[DFT (r2SCAN)] hexagonal Ta4AuC2P (space group P-6m2), neutral C-on-Au antisite defect (C_{Au}), 32-atom simulation cell (remark: doubtful: the result may have an error that comes from the set-up or the analysis): average outward relaxation of the first-neighbor shell around the defect = -0.043 Å
[DFT (r2SCAN)] La2PdO2 (space group I4/mmm), (100) surface, 7.9 Å film: average nearest-neighbor distance ⟨dNN⟩ = 2.381 Å, film thickness (nucleus to nucleus) = 6.338 Å, minimum interatomic distance = 2.284 Å
[r2SCAN+SOC] hexagonal RuRh3(0001) surface (space group P6_3/mmc), 4.3-Å-thick slab: electron work function = 5.20 eV
[r2SCAN+SOC] rhombohedral Sr2AuAl (space group R3m) (remark: doubtful): ⟨vF⟩ = 3.761 10⁵ m/s
[DFT (LDA)] tetragonal HfIrRh2 (space group P4/mmm), neutral vacancy on the Hf sublattice (V_{Hf}), 32 atoms per supercell, pure elements as reference: formation enthalpy = 6.18 eV
[r2SCAN+SOC] rhombohedral Au8AgZn6(10-11) surface (space group R-3), 11.9-Å-thick slab: theoretical band gap = 0.00 eV
[r2SCAN+D3(BJ)] trigonal TeAs2 (space group P-3m1), neutral vacancy on the As sublattice (V_{As}) (site 1 of 3), 63-atom simulation cell (remark: doubtful): net spin magnetic moment per cell = 0.495 μB, maximum atom-resolved spin moment = 0.025 μB
[hybrid DFT (HSE06)] 1T-ZrTe2 (space group P-3m1), Mo substituting for Zr, 1 in 9 (remark: doubtful: it includes the strain energy of another functional's geometry): substitution energy = 2.89 eV